| compound | symmetry | system | expt. | functional | result |
|---|---|---|---|---|---|
| HgCsF4(11-3) | C2/c | - | - | r²SCAN+rVV10 | surface energy σ 0.3 J/m² |
| Au3MnMg2Sb3 | Imm2 | - | - | r2SCAN | formation energy -0.4 eV per atom |
| Tl2Si2O5 | Fm-3m | - | - | r2SCAN | net magnetization 0.0 Bohr magnetons per atom |
| Ti5Si3C(11-20) | P6_3/mcm | - | - | r2SCAN | surface energy σ 2.3 J/m² |
| Sn2Cd2AsP3 | C2 | - | - | r²SCAN+rVV10 | D_calc 5.06 g/cm³; energy above the lowest-energy combination of other phases 2 meV/atom; E_coh 3.07 eV per atom |
| Na2Si2S5 | Cmcm | - | - | HSE06 | computed lowest direct bandgap 4.53 eV |
| CaN2 | R-3m | - | - | vdW-DF3-opt2 | net magnetization 0.0 Bohr magnetons per atom |
| GaNdO3 | Pnma | - | - | HSE06 | formation energy -2.8 eV per atom |
| Pd2NiO3 | Cccm | temperature: 300 | - | Boltzmann equation in the hybrid HSE06 | HSE06-BTE average phonon linewidth normalized by frequency at room temperature 0.52 %; coherence (tunnelling) conductivity normalised to total κ_L at room temperature (HSE06 + BTE) 0.94 % |
| Ba2PbInO6 | Fm-3m | - | - | r²SCAN+rVV10, from the Fermi surface | ⟨ω_p⟩ 2.26 eV |
| TaOBr3 | P2_1/m | - | - | r²SCAN+rVV10 | computed band gap 2.8 eV |
| CdHgBr4 | R-3m | - | - | r²SCAN+rVV10 | B_0 21 GPa |
| antiperovskite Ca3BiN | Pm-3m | - | - | HSE06 | computed lowest direct bandgap 1.05 eV |
| CdCu2GeSe2S2 | C2 | - | - | r2SCAN | aa component of the lattice thermal conductivity tensor at room temperature (BTE with r2SCAN force constants) 3.68 W/m-K; lattice thermal conductivity along the b axis at room temperature (BTE, r2SCAN) 3.74 W/m-K; phonon thermal conductivity along the c axis at room temperature from r2SCAN Boltzmann transport calculations 3.95 W/m-K; cutoff MFP giving half of the total lattice thermal conductivity at room temperature by the BTE with the r2SCAN meta-GGA 139.7 nm; Tr(κ_L)/3 of the isotopically pure material at room temperature (BTE, r2SCAN functional) 3.77 W/m-K; 4-phonon to total scattering rate ratio for heat-carrying modes (phonon BTE, r2SCAN, 300 K) 13.7 % |
| Hf3Li2N4 | R-3m | spin-orbit: if heavy | - | Eliashberg theory (on r²SCAN's linear response, with PBEsol's spin-orbit correction) | T_c (isotropic Migdal–Eliashberg) 15.1 K; anisotropic Eliashberg T_c (r2SCAN, with any spin-orbit correction) 16.5 K; λ 1.12; logarithmic average phonon frequency ω_log in r2SCAN, including any spin-orbit correction 19.2 meV; r2SCAN electronic specific heat coefficient γ, including any spin-orbit correction 10.13 mJ/(mol K²); clean-limit London penetration depth (r2SCAN, with any spin-orbit correction) 65 nm |
| SnCs2I6 | Fm-3m | - | - | Meep, on r²SCAN with the gap of HSE06 | wire-grid polarisation extinction ratio for 193 nm light 32.4 dB; wire grid polarizer transmission (193 nm) 30 % |
| Lu2O4 | Fmmm | - | - | r2SCAN | D_calc 7.16 g/cm³; energy above the lowest-energy combination of other phases 219 meV/atom; E_coh 6.34 eV per atom |
| SnMgAsP | I2_12_12_1 | - | - | r²SCAN+rVV10 | formation energy -0.4 eV per atom |
| InS | R3m | - | - | r2SCAN | modulus of rigidity (G) 13 GPa; elastic modulus 33 GPa |
| PtS2 | Fd-3m | - | - | HSE06 | net magnetization 0.0 Bohr magnetons per atom |
| Bi4Sc5Te | I4/m | - | - | the Boltzmann equation for a metal (on r²SCAN's electron-phonon coupling, with PBEsol's spin-orbit correction) | conduction-electron mean free path at room temperature calculated with r2SCAN plus any correction for spin-orbit interaction 11.1 nm; intrinsic (phonon-limited) resistivity ρ_e-ph at room temperature (r²SCAN plus SOC correction, if any) 27.48 μΩ·cm; r2SCAN resistivity of a square wire of width 8 nm at room temperature, including any spin-orbit correction 47.9 μΩ·cm; Drude relaxation time at room temperature (r2SCAN, with any spin-orbit correction) 20.6 fs; ratio of the largest to the smallest principal resistivity 1.04; phonon-limited resistivity along the most conductive direction at room temperature 27.17 μΩ·cm |
| Cd4Te3Se | P-43m | - | - | ensemble Monte Carlo (on r²SCAN's valleys corrected by HSE06) | transient electron drift velocity averaged over the initial 50 nm at 100 kV/cm 4.11 10⁷ cm/s; electron drift velocity v_d at E = 100 kV/cm 0.54 10⁷ cm/s |
| InSc3O6 | Ibca | - | - | r2SCAN | modulus of rigidity (G) 78 GPa; elastic modulus 204 GPa |
| zincblende ZnS | - | temperature: 300 | thermal conductivity 26.4 W/(m K) (zincblende, 273 K, mineral) | HSE06 | c-axis κ_l at room temperature obtained by solving the BTE at the HSE06 level 35.46 W/m-K |